Relaxed structures from a DFT study of these cases:
- interstitial P in TiC (Fm-3m); P takes a site of C and pushes that atom out
- a neutral C vacancy in TiC (Fm-3m)
- P trapped at a vacancy of C in TiC (Fm-3m)
- a neutral Ti vacancy in TiC (Fm-3m); reconstructed, with host C displaced off the lattice sites
- P trapped at a vacancy of Ti in TiC (Fm-3m)
- P migration by the interstitial mechanism in TiC (Fm-3m); at rest P takes a site of C and pushes that atom out

They can include metastable forms, forms that only their symmetry keeps from distorting, and reference structures, such as a clean host or a free molecule. Many lattices were held, and may come from another functional. Learned potentials proposed many of the starting structures, and made any amorphous part.

A supercell (64 C, 1 P and 64 Ti atoms), relaxed in r2SCAN:
129
Lattice="0 8.6642 8.6642 8.6642 0 8.6642 8.6642 8.6642 0" pbc="T T T"
C 4.427 4.426 2.087
C 6.514 6.513 2.155
C 8.646 8.645 2.167
P 2.175 2.174 2.267
C 3.094 3.093 3.626
C 4.176 2.276 4.285
C 2.277 4.175 4.285
C 6.536 4.348 4.34
C 4.349 6.535 4.34
Ti 6.52 6.519 4.341
C 8.659 6.479 4.337
Ti 8.596 8.595 4.348
C 6.48 8.658 4.337
Ti 4.479 4.478 4.367
C 10.796 8.573 4.367
C 8.574 10.795 4.367
Ti 10.569 10.568 4.641
Ti 6.49 0.008 6.483
C 6.481 2.169 6.485
Ti 8.655 2.161 6.492
C 4.343 4.342 6.501
Ti 6.514 4.338 6.518
C 8.664 4.326 6.5
Ti 0.009 6.489 6.483
C 2.17 6.479 6.485
Ti 4.339 6.512 6.518
C 6.501 6.499 6.511
Ti 8.654 6.487 6.513
C 10.83 6.482 6.505
C 8.639 8.638 6.527
Ti 2.163 8.653 6.492
C 4.327 8.663 6.5
Ti 6.488 8.653 6.513
C 12.991 8.67 6.492
C 6.483 10.829 6.505
Ti 12.984 10.837 6.532
C 8.671 12.989 6.492
Ti 10.838 12.983 6.532
Ti 10.817 8.595 6.568
Ti 8.596 10.816 6.568
C 10.802 10.801 6.6
C 10.83 4.351 8.642
Ti 10.832 6.516 8.645
C 13.01 6.515 8.645
C 4.352 10.829 8.642
Ti 6.517 10.831 8.645
C 6.516 13.009 8.645
C 8.658 2.165 8.665
Ti 4.336 4.334 8.67
C 6.496 4.332 8.666
Ti 8.655 4.335 8.659
C 4.333 6.495 8.666
Ti 6.498 6.497 8.67
C 8.658 6.497 8.668
C 2.166 8.656 8.664
Ti 4.336 8.654 8.659
C 6.498 8.656 8.668
Ti 8.654 8.653 8.68
C 10.828 8.657 8.681
Ti 13.003 8.664 8.664
C 15.161 8.666 8.654
C 8.658 10.827 8.681
Ti 10.829 10.828 8.703
C 12.994 10.833 8.661
Ti 15.149 10.829 8.652
Ti 8.665 13.002 8.664
C 10.834 12.993 8.661
Ti 10.83 15.147 8.652
C 8.667 15.16 8.654
Ti 10.853 4.516 10.733
Ti 4.517 10.852 10.733
C 8.662 4.343 10.826
C 6.499 6.497 10.834
Ti 8.653 6.505 10.835
C 10.835 6.536 10.821
Ti 13.029 6.528 10.811
C 4.344 8.66 10.826
Ti 6.506 8.652 10.835
C 8.663 8.662 10.839
Ti 10.831 8.678 10.835
C 12.998 8.677 10.824
Ti 15.147 8.652 10.821
C 6.537 10.834 10.821
Ti 8.679 10.829 10.835
C 10.828 10.827 10.842
Ti 12.986 10.832 10.832
C 15.125 10.832 10.829
Ti 17.172 10.819 10.832
Ti 6.529 13.028 10.811
C 8.678 12.997 10.824
Ti 10.834 12.984 10.832
C 12.999 12.998 10.827
Ti 15.151 13.005 10.83
Ti 8.653 15.146 10.821
C 10.834 15.124 10.829
Ti 13.006 15.15 10.83
Ti 10.82 17.171 10.832
C 8.68 6.48 12.995
Ti 10.853 6.53 12.995
C 10.827 8.646 13
C 6.481 8.679 12.996
Ti 8.661 8.66 13
Ti 12.995 8.675 13
C 8.647 10.826 13
Ti 10.829 10.828 12.992
C 12.983 10.832 12.999
Ti 15.121 10.825 13.007
Ti 6.531 10.852 12.995
Ti 8.676 12.994 13
C 10.834 12.982 12.999
Ti 12.997 12.996 12.997
C 15.17 12.999 12.996
Ti 17.302 12.974 12.994
Ti 10.827 15.12 13.007
C 13 15.169 12.996
Ti 15.162 15.161 12.997
Ti 12.976 17.301 12.994
C 10.825 10.824 15.149
Ti 13 10.83 15.148
Ti 10.831 12.999 15.148
C 13.005 13.003 15.149
C 8.66 8.659 15.158
Ti 15.162 13.005 15.159
Ti 13.006 15.161 15.159
C 15.167 15.166 15.153
Ti 10.835 10.834 17.205
Ti 8.661 8.66 17.32
Ti 13.021 13.02 17.3
Ti 15.177 15.176 17.305

A supercell (64 C, 1 P and 64 Ti atoms), relaxed in r2SCAN:
129
Lattice="0 8.6642 8.6642 8.6642 0 8.6642 8.6642 8.6642 0" pbc="T T T"
Ti 6.5 6.5 0.003
Ti 8.663 8.658 0.007
C 2.156 2.169 2.155
C 4.348 4.345 2.172
Ti 4.347 6.496 2.161
C 6.505 6.484 2.183
Ti 8.663 6.504 2.161
Ti 6.504 8.664 2.167
C 8.662 8.662 2.164
Ti 10.823 8.662 2.165
P 4.362 2.174 4.341
C 2.162 4.347 4.336
C 4.338 6.529 4.342
C 8.669 6.488 4.331
Ti 10.824 6.494 4.335
C 6.503 8.658 4.332
Ti 8.659 8.655 4.334
C 10.82 8.652 4.337
Ti 6.495 10.83 4.333
C 8.642 10.826 4.329
Ti 10.706 10.829 4.332
Ti 4.302 4.476 4.364
Ti 6.515 6.525 4.357
C 6.595 4.255 4.528
C 7.342 3.492 5.659
C 6.595 2.361 6.422
C 8.472 4.249 6.417
C 2.147 6.509 6.506
Ti 8.646 6.519 6.501
C 10.811 6.48 6.498
Ti 12.996 6.49 6.513
Ti 4.267 6.577 6.529
C 6.47 6.588 6.533
Ti 2.177 8.654 6.502
C 4.327 8.684 6.501
Ti 6.5 8.697 6.503
C 8.664 8.654 6.496
Ti 10.827 8.657 6.505
C 13.012 8.669 6.512
Ti 4.342 10.835 6.491
C 6.499 10.843 6.496
Ti 8.657 10.831 6.506
C 10.826 10.832 6.514
Ti 6.499 12.998 6.501
C 8.65 12.998 6.501
Ti 10.79 13.008 6.511
Ti 8.662 15.154 6.503
C 4.249 4.383 6.55
Ti 12.967 10.861 6.643
Ti 6.242 4.607 6.774
C 10.811 4.331 8.647
C 4.334 10.839 8.635
Ti 6.511 10.833 8.646
Ti 6.515 2.19 8.693
C 8.669 2.163 8.655
Ti 10.824 2.168 8.661
Ti 8.646 4.333 8.686
Ti 12.996 4.345 8.657
C 4.306 6.526 8.694
C 8.659 6.49 8.657
Ti 10.823 6.485 8.652
C 12.998 6.498 8.665
Ti 6.489 6.565 8.732
C 2.16 8.666 8.67
Ti 4.321 8.667 8.667
C 6.502 8.678 8.667
Ti 8.676 8.661 8.663
C 10.835 8.655 8.659
Ti 13.011 8.658 8.663
C 15.17 8.68 8.651
C 8.673 10.825 8.651
Ti 10.819 10.823 8.675
C 13.002 10.839 8.696
C 6.499 13.003 8.682
Ti 8.662 13 8.657
C 10.811 13.003 8.677
Ti 12.931 13.026 8.744
C 8.657 15.165 8.668
Ti 10.811 15.174 8.677
C 6.47 4.366 8.755
Ti 4.332 10.83 10.696
Ti 8.659 2.167 10.822
C 8.664 4.329 10.821
Ti 10.827 4.338 10.825
C 6.502 6.5 10.845
Ti 8.676 6.496 10.828
C 10.835 6.492 10.822
Ti 6.509 8.642 10.809
C 8.685 8.64 10.807
Ti 10.851 8.645 10.812
C 4.329 8.654 10.821
C 13.007 8.66 10.827
C 6.522 10.817 10.793
Ti 8.706 10.808 10.791
C 10.851 10.819 10.815
Ti 13.002 10.824 10.842
C 15.168 10.829 10.825
Ti 6.52 12.984 10.801
C 8.678 12.998 10.812
Ti 10.841 12.999 10.821
C 10.825 15.167 10.833
Ti 12.986 15.164 10.835
C 12.991 12.998 10.851
Ti 15.164 13 10.865
Ti 6.673 10.704 12.872
C 8.776 10.74 12.908
Ti 8.77 12.999 12.897
C 8.673 6.484 12.992
Ti 10.819 6.507 12.99
C 6.522 8.625 12.984
Ti 8.706 8.624 12.975
C 10.851 8.648 12.986
Ti 13.002 8.675 12.991
Ti 10.863 10.81 12.977
C 13.012 10.825 12.993
C 10.849 12.994 12.988
Ti 13.007 12.988 13.002
C 15.163 12.993 13.01
Ti 17.321 13.002 12.999
C 12.998 15.132 13.007
Ti 15.175 15.143 13
Ti 12.996 17.194 12.997
Ti 10.852 12.981 15.149
Ti 6.52 8.634 15.151
C 8.678 8.645 15.165
Ti 8.77 10.73 15.166
C 10.849 10.821 15.161
C 12.977 13 15.167
C 15.163 15.179 15.17

A supercell (63 C, 1 P and 64 Ti atoms), relaxed in r2SCAN:
128
Lattice="0 8.6642 8.6642 8.6642 0 8.6642 8.6642 8.6642 0" pbc="T T T"
P 2.165 2.165 2.166
C 4.347 4.347 2.166
Ti 6.508 4.344 2.166
Ti 4.344 6.508 2.166
C 6.498 6.498 2.166
Ti 8.651 6.487 2.166
C 8.648 8.648 2.166
Ti 6.487 8.651 2.166
C 4.347 2.166 4.348
Ti 6.508 2.166 4.345
C 2.165 4.347 4.348
Ti 4.338 4.338 4.339
C 6.501 4.335 4.335
Ti 8.662 4.333 4.333
Ti 2.165 6.508 4.345
C 4.335 6.501 4.336
Ti 6.498 6.498 4.337
C 8.66 6.495 4.335
Ti 10.829 6.487 4.344
C 10.829 8.648 4.348
Ti 4.332 8.662 4.333
C 6.494 8.661 4.335
Ti 8.657 8.657 4.339
Ti 6.487 10.829 4.344
C 8.648 10.83 4.348
Ti 10.83 10.83 4.471
Ti 4.344 2.166 6.509
C 6.498 2.166 6.498
Ti 8.651 2.166 6.488
Ti 2.165 4.344 6.509
C 4.335 4.335 6.502
Ti 6.498 4.336 6.498
C 8.661 4.335 6.495
Ti 10.829 4.343 6.488
C 2.165 6.498 6.498
Ti 4.336 6.498 6.498
C 6.498 6.498 6.499
Ti 8.66 6.498 6.499
C 10.83 6.498 6.498
Ti 2.165 8.651 6.488
C 4.334 8.661 6.495
Ti 6.498 8.66 6.499
C 8.66 8.661 6.501
Ti 10.83 8.652 6.509
C 12.999 8.661 6.501
Ti 4.343 10.829 6.488
C 6.497 10.83 6.498
Ti 8.652 10.83 6.509
C 10.83 10.83 6.531
C 8.66 12.999 6.501
C 8.648 2.165 8.649
C 10.829 4.347 8.649
C 2.165 8.648 8.649
C 4.347 10.83 8.649
Ti 6.487 2.166 8.652
Ti 4.333 4.333 8.663
C 6.494 4.335 8.661
Ti 8.657 4.338 8.658
Ti 2.165 6.487 8.652
C 4.335 6.495 8.661
Ti 6.498 6.498 8.661
C 8.66 6.501 8.661
Ti 10.83 6.508 8.653
C 12.999 6.501 8.661
Ti 4.338 8.657 8.658
C 6.5 8.661 8.661
Ti 8.663 8.663 8.664
C 10.83 8.665 8.665
Ti 12.997 8.662 8.663
C 15.158 8.66 8.661
Ti 6.508 10.83 8.653
C 8.664 10.83 8.665
Ti 10.83 10.83 8.673
C 12.995 10.83 8.665
C 6.5 12.999 8.661
Ti 8.662 12.997 8.663
C 10.83 12.995 8.665
C 8.66 15.158 8.661
Ti 6.487 4.343 10.83
C 8.648 4.347 10.83
Ti 10.831 4.47 10.831
Ti 4.343 6.487 10.83
C 6.498 6.498 10.831
Ti 8.652 6.508 10.831
C 10.829 6.53 10.83
C 4.347 8.648 10.831
Ti 6.508 8.652 10.831
C 8.664 8.665 10.83
Ti 10.83 8.672 10.831
C 12.995 8.665 10.831
Ti 4.47 10.831 10.831
C 6.53 10.83 10.83
Ti 8.672 10.83 10.831
C 10.829 10.83 10.83
Ti 12.987 10.829 10.83
C 15.128 10.83 10.831
Ti 17.189 10.829 10.83
C 8.665 12.995 10.831
Ti 10.829 12.987 10.83
C 12.995 12.995 10.831
C 10.83 15.129 10.831
Ti 10.829 17.189 10.83
C 8.66 6.501 12.999
C 6.5 8.661 13
Ti 8.662 8.662 12.998
C 10.829 8.665 12.995
C 8.665 10.83 12.995
Ti 10.829 10.829 12.988
C 12.995 10.83 12.996
C 10.83 12.995 12.996
Ti 12.996 12.996 12.997
C 15.159 12.999 13
Ti 17.321 13.002 13.003
C 12.999 15.159 13
Ti 15.161 15.162 13
Ti 13.002 17.321 13.003
C 10.83 10.83 15.13
C 8.66 8.66 15.159
C 12.999 12.999 15.16
Ti 15.161 13 15.162
Ti 12.999 15.162 15.162
C 15.162 15.162 15.162
Ti 17.323 15.162 15.162
Ti 15.161 17.323 15.162
Ti 10.829 10.829 17.19
Ti 13.002 13.002 17.322
Ti 15.162 15.162 17.324
Ti 17.321 17.321 17.322

A supercell (64 C, 1 P and 63 Ti atoms), relaxed in r2SCAN:
128
Lattice="0 8.6642 8.6642 8.6642 0 8.6642 8.6642 8.6642 0" pbc="T T T"
C 2.134 2.152 2.128
C 8.57 8.723 2.061
Ti 2.177 0.012 2.18
C 4.332 4.327 2.163
Ti 4.32 6.484 2.17
C 6.501 6.502 2.163
Ti 6.422 8.648 2.239
Ti 8.621 10.841 2.26
C 4.332 2.161 4.33
C 2.165 4.32 4.322
Ti 4.337 4.323 4.329
C 6.498 4.328 4.33
Ti 8.664 4.343 4.32
Ti 2.173 6.482 4.32
C 4.333 6.486 4.331
Ti 6.493 6.484 4.342
C 8.658 6.504 4.321
Ti 10.825 6.506 4.33
Ti 4.33 8.659 4.333
Ti 8.637 8.671 4.34
C 10.815 8.666 4.317
Ti 12.993 8.665 4.334
C 8.654 10.832 4.315
Ti 10.831 10.828 4.34
Ti 8.663 12.992 4.333
C 6.479 8.66 4.354
Ti 8.663 15.102 6.441
Ti 6.484 0.008 6.486
C 6.534 2.154 6.528
Ti 2.178 4.321 6.486
C 4.34 4.321 6.497
Ti 6.514 4.316 6.511
C 8.668 4.321 6.507
Ti 10.822 4.33 6.507
C 2.187 6.477 6.477
Ti 4.343 6.482 6.489
C 6.503 6.496 6.497
Ti 8.666 6.515 6.484
C 10.832 6.506 6.495
Ti 12.996 6.505 6.502
C 4.338 8.66 6.495
Ti 6.501 8.663 6.504
C 8.662 8.666 6.485
Ti 10.828 8.666 6.499
C 13.01 8.667 6.513
C 6.494 10.833 6.506
Ti 8.663 10.826 6.502
C 10.835 10.824 6.492
Ti 12.989 10.826 6.497
C 8.667 12.99 6.487
P 0.398 8.282 8.264
C 2.086 8.659 8.641
Ti 8.678 12.985 8.649
C 8.696 15.234 8.629
C 6.519 4.318 8.668
C 10.817 4.32 8.659
Ti 8.67 4.467 8.66
Ti 2.222 6.439 8.663
C 4.342 6.492 8.663
Ti 6.493 6.511 8.665
C 8.667 6.488 8.662
Ti 10.843 6.516 8.662
C 13.006 6.504 8.668
Ti 4.355 8.642 8.658
C 6.489 8.664 8.666
Ti 8.665 8.679 8.66
C 10.842 8.665 8.665
Ti 12.986 8.673 8.69
Ti 2.298 10.842 8.657
C 4.311 10.828 8.663
Ti 6.512 10.828 8.663
C 8.664 10.838 8.663
Ti 10.825 10.828 8.664
C 13.014 10.829 8.674
Ti 15.073 10.841 8.706
Ti 4.344 13.006 8.665
C 6.504 13.009 8.662
C 10.839 12.989 8.66
Ti 12.999 12.994 8.666
Ti 6.481 15.136 8.663
C 15.269 8.72 8.759
C 16.65 9.156 9.346
Ti 6.499 4.333 10.829
C 8.659 4.317 10.804
Ti 10.817 4.317 10.815
C 6.495 6.505 10.833
Ti 8.662 6.512 10.835
C 10.831 6.495 10.826
C 4.318 8.662 10.825
Ti 6.497 8.663 10.83
C 8.662 8.663 10.838
Ti 10.823 8.662 10.826
C 12.974 8.66 10.847
Ti 4.342 10.827 10.84
C 6.496 10.829 10.832
Ti 8.663 10.83 10.813
C 10.822 10.833 10.833
Ti 6.499 12.992 10.829
C 8.665 13.009 10.822
Ti 10.833 12.997 10.833
C 12.989 13.002 10.833
Ti 8.662 15.136 10.843
C 10.824 15.166 10.826
Ti 12.998 15.161 10.837
Ti 12.977 10.842 10.851
C 15.124 10.856 10.867
C 8.664 6.491 12.985
Ti 8.669 8.642 12.973
C 6.502 8.663 13.01
C 10.832 8.66 12.99
Ti 6.487 10.826 12.985
C 8.663 10.825 13.017
Ti 10.842 10.838 12.976
C 12.986 10.837 13.005
Ti 15.14 10.843 13.014
C 10.827 13 12.993
Ti 12.988 13.007 13.003
C 15.156 13.002 13.001
C 12.993 15.166 12.998
Ti 15.154 15.16 12.992
Ti 8.671 10.842 15.031
Ti 10.896 8.673 15.096
Ti 13.015 10.839 15.149
C 8.685 8.657 15.242
C 10.815 10.828 15.176
C 12.996 13.001 15.162
Ti 15.157 12.995 15.159
C 15.165 15.167 15.168
